DFT results

Within rev-vdW-DF2 on r²SCAN+rVV10 geometries, Au adatom on a free-standing 1T-ZrS2 monolayer containing a single top-layer S vacancy (remark: not checked against measurements) is found to have a crossing barrier from the upper face to the lower face, with the landed adatom as initial state of 2.72 eV and a bottom-to-top penetration barrier (E_b) from the as-landed adsorbed state of 0.36 eV.
Na adatom on free-standing 1H-WSe2 monolayer with a WSe_6 vacancy, one W removed with all six nearest Se was studied in HSE06+rVV10 on r²SCAN+rVV10 geometries (remark: not checked against measurements; the empty opening is metastable; leaving the opening costs more), where its trans-sheet penetration energy barrier measured from the as-landed position equals 0.21 eV.
Within HSE06+rVV10 on r²SCAN+rVV10 geometries, one Pd atom on free-standing pristine graphene, at 2% biaxial tension (remark: not checked against measurements) is found to have a trans-sheet penetration energy barrier measured from the as-landed position of 11.01 eV.
Cr adatom on a free-standing 1T-SnS2 monolayer containing a single top-layer S vacancy was studied in rev-vdW-DF2 on r²SCAN+rVV10 geometries (remark: not checked against measurements; a trap on the path costs more to leave; from below, a trap on the path costs more to leave), where its crossing barrier from the upper face to the lower face, with the landed adatom as initial state equals 0.37 eV and its bottom-to-top penetration barrier (E_b) from the as-landed adsorbed state equals 0.73 eV.
Within RPBE on r²SCAN+rVV10 geometries, a single Mn adatom on suspended graphene with one C vacancy, biaxially stretched by 6% (remark: not checked against measurements; leaving the opening costs more) is found to have a trans-sheet penetration energy barrier measured from the as-landed position of 0.94 eV.
Within r²SCAN+rVV10, one Ti atom on free-standing pristine graphene, at 2% biaxial tension (remark: not checked against measurements; assumes that the spin changes freely) is found to have a trans-sheet penetration energy barrier measured from the as-landed position of 6.45 eV.
one Pt adatom on freestanding monolayer h-BN with a single V_B, in-plane lattice expanded by 4% biaxially was studied in r²SCAN+rVV10 (remark: not checked against measurements; leaving the opening costs more), where its trans-sheet penetration energy barrier measured from the as-landed position equals 0.73 eV.
single Ti atom on freestanding pristine monolayer WS2 in the 1H phase was studied in RPBE on r²SCAN+rVV10 geometries (remark: not checked against measurements; a trap on the path costs more to leave; assumes that the spin changes freely), where its trans-sheet penetration energy barrier measured from the as-landed position equals 3.27 eV.
Within RPBE-D3(0) on r²SCAN+rVV10 geometries, a free-standing graphene sheet with one S atom on it and a V_6 pore (one missing hexagon) whose 6 edge atoms are replaced by O (remark: r2SCAN+rVV10 missed the one such barrier measured; assumes that the spin changes freely; partly strain, at r2SCAN+rVV10's lattice constant) is found to have an energy barrier from its landing spot through the sheet to the opposite side of 1.95 eV.
Within HSE06+rVV10 on r²SCAN+rVV10 geometries, single Cu atom on freestanding 1H-MoS2 monolayer with two adjacent S vacancies in the top S layer (remark: not checked against measurements) is found to have a crossing barrier from the upper face to the lower face, with the landed adatom as initial state of 3.95 eV and a bottom-to-top penetration barrier (E_b) from the as-landed adsorbed state of 3.05 eV.
one Ti atom on a free-standing 1H-MoSe2 sheet with an O impurity on one Se site of the upper surface was studied in HSE06+rVV10 on r²SCAN+rVV10 geometries (remark: not checked against measurements; from below, a trap on the path costs more to leave; assumes that the spin changes freely), where its crossing barrier from the upper face to the lower face, with the landed adatom as initial state equals 1.04 eV and its bottom-to-top penetration barrier (E_b) from the as-landed adsorbed state equals 0.17 eV.
Within HSE06+rVV10 on r²SCAN+rVV10 geometries, one Cr atom on free-standing monolayer 1T-PtS2 with two S vacancies, one in each face and as close as they can be (remark: not checked against measurements; may not be converged; the empty opening is metastable; a trap on the path costs more to leave; the highest hop lies on one face, not in the crossing; leaving the opening costs more) is found to have a trans-sheet penetration energy barrier measured from the as-landed position of 0.40 eV.
single Li atom on freestanding 1H-MoTe2 monolayer with an Te divacancy formed by removing the top and bottom Te atoms of one column was studied in rev-vdW-DF2 on r²SCAN+rVV10 geometries (remark: not checked against measurements), where its trans-sheet penetration energy barrier measured from the as-landed position equals 1.63 eV.
Within RPBE on r²SCAN+rVV10 geometries, a single Ni atom on free-standing 1L 1H-MoS2 with one S vacancy in the upper face at ε = +4% (biaxial tension) (remark: not checked against measurements; assumes that the spin changes freely) is found to have a crossing barrier from the upper face to the lower face, with the landed adatom as initial state of 2.70 eV and a bottom-to-top penetration barrier (E_b) from the as-landed adsorbed state of 1.71 eV.
single Rh atom on freestanding 1H-NbS2 monolayer with one S vacancy in the top S layer was studied in r²SCAN+rVV10 on rev-vdW-DF2 geometries (remark: not checked against measurements; a trap on the path costs more to leave; from below, a trap on the path costs more to leave; noisy, as this method makes the sheet falsely magnetic), where its crossing barrier from the upper face to the lower face, with the landed adatom as initial state equals 1.64 eV and its bottom-to-top penetration barrier (E_b) from the as-landed adsorbed state equals 1.51 eV.
Within rev-vdW-DF2 on r²SCAN+rVV10 geometries, single Ni atom on freestanding pristine monolayer 1T-ZrS2 (remark: not checked against measurements) is found to have a trans-sheet penetration energy barrier measured from the as-landed position of 2.30 eV.
Within r²SCAN+rVV10, single Ru atom on freestanding pristine monolayer 1T-HfSe2 (remark: not checked against measurements; assumes that the spin changes freely) is found to have a trans-sheet penetration energy barrier measured from the as-landed position of 1.73 eV.
Within rev-vdW-DF2 on r²SCAN+rVV10 geometries, a single Ti adatom on freestanding 1H-MoS2 monolayer with a vertical O_S + O_S substitutional pair (remark: not checked against measurements; a trap on the path costs more to leave; assumes that the spin changes freely) is found to have a trans-sheet penetration energy barrier measured from the as-landed position of 2.27 eV.
Within r²SCAN+rVV10, single Ca atom on suspended graphene with a hexavacancy (one C6 ring missing) whose 6 rim atoms are each saturated with one H (remark: not checked against measurements) is found to have a trans-sheet penetration energy barrier measured from the as-landed position of 1.43 eV.
Within HSE06+rVV10 on r²SCAN+rVV10 geometries, single Nb atom on freestanding graphene with a H-terminated four-atom hole (one C and its three neighbours), one H on each of 6 rim atoms (remark: not checked against measurements; leaving the opening costs more) is found to have a trans-sheet penetration energy barrier measured from the as-landed position of 0.31 eV.
one Ru adatom on free-standing monolayer 1H-MoS2 with two S vacancies, one per face at the closest possible separation, under 2% biaxial tensile strain was studied in r²SCAN+rVV10 (remark: not checked against measurements; assumes that the spin changes freely; leaving the opening costs more), where its trans-sheet penetration energy barrier measured from the as-landed position equals 1.49 eV.
Within r²SCAN+rVV10, one Zr atom on free-standing pristine monolayer 1T-HfS2 (remark: not checked against measurements) is found to have a trans-sheet penetration energy barrier measured from the as-landed position of 3.08 eV and an E_b for penetration through the sheet, from the most stable site of 3.15 eV.
Within rev-vdW-DF2, Al adatom on free-standing 1H-TaS2 monolayer with a Ta monovacancy (remark: not checked against measurements; leaving the opening costs more) is found to have a trans-sheet penetration energy barrier measured from the as-landed position of 0.03 eV and an E_b for penetration through the sheet, from the most stable site of 0.06 eV.
one Rh atom on free-standing graphene with a divacancy whose 4 rim atoms are replaced by O was studied in r²SCAN+rVV10 (remark: not checked against measurements), where its trans-sheet penetration energy barrier measured from the as-landed position equals 1.75 eV and its E_b for penetration through the sheet, from the most stable site equals 1.94 eV.
Within r²SCAN+rVV10, one Ti atom on free-standing pristine monolayer 1H-MoTe2 (remark: not checked against measurements; a trap on the path costs more to leave; assumes that the spin changes freely) is found to have a trans-sheet penetration energy barrier measured from the as-landed position of 0.76 eV.
one K atom on free-standing monolayer 1H-MoSe2 with one Mo vacancy was studied in r²SCAN+rVV10 (remark: not checked against measurements; assumes that the spin changes freely), where its trans-sheet penetration energy barrier measured from the as-landed position equals 2.50 eV.
single Sn atom on freestanding pristine monolayer NbS2 in the 1H phase was studied in r²SCAN+rVV10 on rev-vdW-DF2 geometries (remark: not checked against measurements; noisy, as this method makes the sheet falsely magnetic), where its trans-sheet penetration energy barrier measured from the as-landed position equals 5.71 eV.
Within rev-vdW-DF2 on r²SCAN+rVV10 geometries, single Al atom on freestanding pristine monolayer MoSe2 in the 1H phase (remark: not checked against measurements) is found to have a trans-sheet penetration energy barrier measured from the as-landed position of 2.23 eV.
single Ru atom on freestanding pristine monolayer TaS2 in the 1H phase was studied in RPBE on rev-vdW-DF2 geometries (remark: not checked against measurements; a trap on the path costs more to leave), where its trans-sheet penetration energy barrier measured from the as-landed position equals 2.24 eV.
Within HSE06+rVV10 on r²SCAN+rVV10 geometries, one Mn atom on free-standing monolayer 1H-WSe2 with O in place of one Se of the upper face (remark: not checked against measurements; assumes that the spin changes freely) is found to have a crossing barrier from the upper face to the lower face, with the landed adatom as initial state of 2.63 eV and a bottom-to-top penetration barrier (E_b) from the as-landed adsorbed state of 1.97 eV.
Within HSE06+rVV10 on r²SCAN+rVV10 geometries, Bi single atom on freestanding 1H-MoS2 (monolayer) with a 21.8° tilt grain boundary of 5-7 dislocation cores and Mo-Mo bonds (remark: not checked against measurements) is found to have a trans-sheet penetration energy barrier measured from the as-landed position of 3.49 eV.
Within RPBE on r²SCAN+rVV10 geometries, a single Re adatom on suspended graphene with a Stone–Wales (55-77) defect (remark: not checked against measurements) is found to have a trans-sheet penetration energy barrier measured from the as-landed position of 3.21 eV.